{"compound": "Ru6AlSi (ruthenium aluminum silicide)", "space_group": "P4/mmm, No. 123", "method": "PET-OMat-S (machine-learned potential)", "volume [Å³/atom]": 13.8}
{"compound": "ErPtSb (erbium platinum antimonide)", "space_group": "P42/mmc, No. 131", "method": "PET-OMat-S (machine-learned potential)", "energy relative to the F-43m order [meV/atom]": 363.3}